First-principles data

PBEsol predicts that In5N4Sb (I-4) has an E_form of 0.15 eV per atom. RPA@r2SCAN predicts that AgCuO2 (Pmmm) (remark: doubtful: it includes the strain energy of another functional's geometry) has an E_form of -0.36 eV per atom. HSE06 gives CaIn2Mg (Fm-3m) (remark: doubtful: it includes the strain energy of another functional's geometry) an E_form of -0.33 eV per atom. PBEsol gives HfO4Sc2 (Cmmm) an E_form of -3.15 eV per atom. r2SCAN predicts that YIn5Bi2O14 (C2/m) has an E_form of -1.72 eV per atom. r2SCAN+D3(BJ) predicts that titanium triselenide (P2_1/m) has an E_form of -0.97 eV per atom. HSE06 gives Au2CuTa4 (Cmmm) an E_form of 0.05 eV per atom. MACE-MPA-0 (machine-learned potential) predicts that cubic Laves phase Co2Nb has an E_form of -0.16 eV per atom. As measured, Co2Nb (Fd-3m) has a formation enthalpy of -13.7 kcal/mol, or -0.198 eV/atom (298 K). r2SCAN+rVV10 gives TaNiB (Cmcm) an E_form of -0.65 eV per atom. MACE-MPA-0 (machine-learned potential) predicts that Zr2TiHfO8 (Imm2) has an E_form of -3.44 eV per atom. SevenNet-0 (machine-learned potential) predicts that Se3SnZn (R-3) has an E_form of -0.42 eV per atom. WC predicts that PtPd3 (I4/mmm) has an E_form of -0.01 eV per atom. optB86b-vdW predicts that Zn6S2Te3Se (P1) (remark: doubtful: it includes the strain energy of another functional's geometry) has an E_form of -0.59 eV per atom. MACE-MPA-0 (machine-learned potential) predicts that AgMg2Pt (Fm-3m) has an E_form of -0.58 eV per atom. vdW-DF-cx gives As2La3P (Immm) (remark: doubtful: it includes the strain energy of another functional's geometry) an E_form of -1.57 eV per atom. SCAN+rVV10 predicts that CoCuP (F-43m) has an E_form of -0.16 eV per atom. rMS-RPBEl predicts that MgAgPtZn (F-43m) has an E_form of -0.44 eV per atom. vdW-DF-cx gives ZrP2O6F2 (P-3m1) an E_form of -2.67 eV per atom. WC gives Al4NbTi (F-43m) an E_form of -0.30 eV per atom. TM predicts that GaKS4Sn (I-4) has an E_form of -0.82 eV per atom. r2SCAN predicts that GePb4Sn3 (P-43m) has an E_form of 0.16 eV per atom. PBEsol predicts that Cs3Cu2P2Rb (Pm) has an E_form of -0.29 eV per atom. HSE06 gives gallium niobate (I-4m2) an E_form of -2.41 eV per atom. rSCAN gives BiGe2SbTe5 (Cm) (remark: doubtful: it includes the strain energy of another functional's geometry) an E_form of -0.06 eV per atom. r2SCAN gives MoV (P4/mmm) ((3,3) superlattice) an E_form of -0.08 eV per atom. PBEsol gives As2F8KRb (C2) an E_form of -2.41 eV per atom. optB86b-vdW predicts that CdZnSSe (P3m1) has an E_form of -0.69 eV per atom. r2SCAN gives BaSrZn2O2S2 (P3m1) an E_form of -2.03 eV per atom. PBEsol gives F6GaY (R-3) an E_form of -3.38 eV per atom. LDA predicts that CoGe3Pt2Ti3 (R32) (remark: doubtful: it includes the strain energy of another functional's geometry) has an E_form of -0.76 eV per atom. HSE06 gives LaRuRh (Imma) an E_form of -0.51 eV per atom. r2SCAN predicts that In5AlN4As2 (P3m1) has an E_form of -0.05 eV per atom.